Simulation summary

KPuSiSe4 [P-1] by r2SCAN+rVV10 => nearest neighbours (Si–Se) 2.24 Å, nearest neighbours (Pu–Se) 2.94 Å, nearest neighbours (K–Se) 3.28 Å
tetragonal strontium gold germanide SrAuGe₃ [I4mm, No. 107] by r2SCAN => colour CIELAB (L*) 78, colour CIELAB (a*) 1, colour CIELAB (b*) -2, colour CIELAB (C*) 2
orthorhombic NiSbS [Pmn2₁, No. 31] by r2SCAN => elastic constant (C44) 55.1 GPa, elastic constant (C55) 42.0 GPa, elastic constant (C66) 40.8 GPa
tetragonal lanthanum vanadium oxide LaVO₄ [P4/nbm, No. 125] by r2SCAN shifted to the HSE06 gap => refractive index at long wavelengths 2.15, electronic permittivity 4.61, refractive index at 589 nm 2.21, birefringence at long wavelengths 0.104, birefringence at 589 nm 0.117, Abbe number 24
cubic barium manganese hafnium oxide Ba₂MnHfO₆ [Fm3̄m, No. 225] by r2SCAN+U => bulk over shear modulus 1.50, longitudinal sound speed 6.54 km/s, transverse sound speed 3.88 km/s, mean sound speed 4.30 km/s, Debye temperature 543 K, minimum lattice thermal conductivity 1.4 W/(m K)
RbK2GaAs2 [Ibam] by r2SCAN+rVV10 => hole mass (along c) 0.91 m_e, hole mass (along a) 1.0 m_e, hole mass (along b) 8.4 m_e
monoclinic iron selenide Fe₃Se₄ [C2/m, No. 12] by r2SCAN => shear modulus 15.4 GPa, Young's modulus 39.0 GPa, Poisson ratio 0.27, density 5.58 g/cm³, hydrostatic bulk modulus 18.6 GPa, universal anisotropy index 7.1; vs experiment: density = 6.52 g/cm³ (monoclinic, pseudo NiAs type, powder, 293 K, X-ray density from cell, neutron diffraction)
tetragonal CaMg₄Sn₃ intermetallic [P4/mmm, No. 123] by r2SCAN => interband ε2 (0.5 eV) 2.8, interband ε2 (0.75 eV) 2.6, interband ε2 (1 eV) 3.6, interband ε2 (1.25 eV) 6.4, interband ε2 (1.5 eV) 11, interband ε2 (2 eV) 21
orthorhombic CoSn intermetallic [Pnma, No. 62] by r2SCAN (remark: With all its spins parallel, the crystal lies 54 meV per spin above this order in r2SCAN, which is far less than in the model. So its spins don't follow the model, and none of these values can be relied on) => mean spins with what they induce (Co) 1.06 μB
YSc3Sb4 [Cmmm] by r2SCAN+rVV10 => bulk modulus 70 GPa
tetragonal Sr₂Rh₃PtBi₄ intermetallic [P4̄m2, No. 115] by r2SCAN+rVV10 => nearest neighbours (Rh–Bi) 2.65 Å, nearest neighbours (Pt–Bi) 2.74 Å, nearest neighbours (Sr–Rh) 3.50 Å
rhombohedral gallium telluride GaTe [R3m, No. 160] by r2SCAN+rVV10 => mean Bader basin volume (Ga) 20.0 Å³, mean Bader basin volume (Te) 40.7 Å³
orthorhombic Sr₃In₈Sn₃ intermetallic [Immm, No. 71] by r2SCAN => interband ε2 (0.5 eV) 101, interband ε2 (0.75 eV) 80, interband ε2 (1 eV) 48, interband ε2 (1.25 eV) 37, interband ε2 (1.5 eV) 36, interband ε2 (2 eV) 27
trigonal manganese platinum telluride Mn₂PtTe₆ [P3̄1m, No. 162] by r2SCAN+rVV10 => field gradient Vzz (Mn) 1.16 ×10²¹ V/m², field gradient's asymmetry (Mn) 0.00, quadrupole coupling size (Mn) 9.24 MHz, highest NQR line (Mn) 2.77 MHz, field gradient Vzz (Te) 19.2 ×10²¹ V/m², field gradient's asymmetry (Te) 0.43
rhombohedral Ba₂Pt intermetallic [R3̄m, No. 166] by r2SCAN+rVV10 => mean interband ε2 from 800 to 2500 nm 18
monoclinic Ti₈C₂N [C2/m, No. 12] by r2SCAN => colour CIELAB (L*) 76, colour CIELAB (a*) -1, colour CIELAB (b*) 4, colour CIELAB (C*) 4
rhombohedral calcium bismuth scandium oxide CaBiSc₂O₆ [R3, No. 146] by r2SCAN => energy above hull 76 meV/atom, cohesive energy 5.82 eV/atom, density 5.51 g/cm³, formation energy with spin-orbit coupling -2.825 eV/atom
Ti5GeSi2 [I4/mcm] by r2SCAN (remark: metallic, and in good metals electrons carry most of the heat) => bulk over shear modulus 1.53, longitudinal sound speed 7.26 km/s, transverse sound speed 4.29 km/s, mean sound speed 4.75 km/s, Debye temperature 567 K, minimum lattice thermal conductivity 1.4 W/(m K)
hexagonal yttrium tin arsenide Y₁₀Sn₃As₃ [P6̄2m, No. 189] by r2SCAN => colour CIELAB (L*) 71, colour CIELAB (a*) 3, colour CIELAB (b*) 1, colour CIELAB (C*) 3
BAsO3 [P-1] by HSE06 => calculated least direct gap 5.79 eV, calculated band gap with spin-orbit coupling 5.56 eV
tetragonal Mg₄RhGa intermetallic [I4/mcm, No. 140] by r2SCAN => interband ε2 (0.5 eV) 40, interband ε2 (0.75 eV) 42, interband ε2 (1 eV) 34, interband ε2 (1.25 eV) 33, interband ε2 (1.5 eV) 23, interband ε2 (2 eV) 16
orthorhombic Nb₂RhIr₅ intermetallic [Pbam, No. 55] by r2SCAN => reflectance (450 nm) 66 %, reflectance (550 nm) 62 %, reflectance (633 nm) 63 %, reflectance (650 nm) 62 %
β-FeP₄ by r2SCAN+SOC => valence spin splitting 0.00 meV, valence spin splitting coefficient α 0.00 eV Å, conduction spin splitting 0.00 meV, conduction spin splitting coefficient α 0.00 eV Å
monoclinic C₁₆H₁₄ [C2/c, No. 15] by r2SCAN+rVV10 => electrons per atom (filled shells, C 2p) 3.0, band centre from the valence band top (filled shells, C 2p) -4.03 eV, electrons per atom (filled shells, H 1s) 0.7, band centre from the valence band top (filled shells, H 1s) -5.81 eV